Neutral H in an interstitial position (H(i)) in Pt5S5Se3Te2 (P3m1) (vs. pure elements, 45 atoms/cell) was studied in rVV10, where its formation enthalpy equals 0.59 eV.

Within BEEF-vdW, a substitutional I impurity at the Se site (I(Se)) (site 1 of 2) in Hg2Zn3S3Se2 (R3m) (site fraction 1/8) (remark: doubtful: it includes the strain energy of another functional's geometry) is found to have a ΔE_sub of 0.56 eV.

VMoSi2Ge2 (Aem2) was studied in PET-OMat-S (machine-learned potential), where its GH equals 124.8 GPa, its aggregate Young's modulus Y (VRH) equals 298.0 GPa, its highest Γ-point phonon frequency of the simulation cell equals 332.1 cm-1, its mixing energy relative to VMoGe4 and VMoSi4 in the Cmme structure equals 35.96 meV per atom, its Poisson's ratio from the Hill-averaged bulk and shear moduli equals 0.193 and its longitudinal acoustic velocity (polycrystalline average) equals 6.948 km/s.

Within r2SCAN, TaPt4Zn3 (P4/mmm) is found to have a ΔHf of -0.65 eV atom⁻¹.

Within PBEsol, a neutral vacancy on the Ni sublattice (V(Ni)) (4-fold site) in TiCoNi2Si2 (P21/m) (vs. pure elements, 24 atoms/cell) is found to have a formation enthalpy of 1.80 eV.

A (100)-oriented surface of VNiGe (P21/m) (d_slab = 10.9 Å) was studied in N12, where its density of states within about 0.2 eV of the Fermi energy equals 0.780 states/eV per atom.

Within r2SCAN+SOC, Tl2ZnSiTe4 (I-42m) is found to have a hole conductivity effective mass (directional harmonic mean) of 0.523 m0.

Within r2SCAN+rVV10, HfPtNiZn (F-43m) is found to have a ΔHf of -0.70 eV atom⁻¹.